Formula	Space group	Theory	Remark	Result
Ti3NbGa2C2	P3m1	r²SCAN	metallic, and in good metals electrons carry most of the heat	Pugh ratio (K/G) 1.36; speed of longitudinal sound waves 7.29 km/s; shear wave velocity 4.44 km/s; mean acoustic wave velocity 4.91 km/s; characteristic Debye temperature Θ 609 K; theoretical minimum κ$_L$ 1.6 W/m·K
RbBa2PaO5	Immm	r2SCAN shifted to the HSE06 gap	-	direct absorption edge (α = 1 μm⁻¹) 5.13 eV; calculated excess of the optical onset over the energy gap 0.66 eV; direct absorption edge (α = 10 μm⁻¹) 5.77 eV; α$_{direct}$ at λ = 589 nm 0.00 per μm; maximum theoretical PV efficiency for a 0.5-micrometer-thick absorber (direct absorption only) 0.0 %
rhombohedral MgZnTe$_2$	R3m, rhombohedral	r2SCAN+rVV10	-	absolute value of the nuclear quadrupole coupling constant of zinc 0.959 MHz; position of the highest-frequency peak in the zinc NQR spectrum 0.288 MHz
orthorhombic Fe$_{13}$Si$_3$	Amm2, orthorhombic	r²SCAN	-	mean Bader atomic volume of iron 11.2 Å^3; mean Bader atomic volume of silicon 13.2 Å^3
cubic MgSi$_{23}$	Pm-3n, cubic	r²SCAN	-	elastic stiffness C11 142 GPa; elastic stiffness C12 50.2 GPa; elastic stiffness C44 52.4 GPa
orthorhombic VCrB$_3$	Cmcm, orthorhombic	r²SCAN	-	V 3d projected DOS at the Fermi level (states/eV per V atom) 0.55; Cr 3d projected DOS at the Fermi level (states/eV per Cr atom) 0.84; B 2p projected DOS at the Fermi level (states/eV per B atom) 0.058
Cs2NaScSb2	Ibam	r2SCAN+rVV10	-	cell volume per atom 39 Å³ per atom
double perovskite Sr$_2$CaIrO$_6$	-	r²SCAN	-	electron effective mass m$_e$* along the b direction 0.73 m0; electron mass parallel to the a-axis 0.92 m0; effective electron mass along c* 22 m0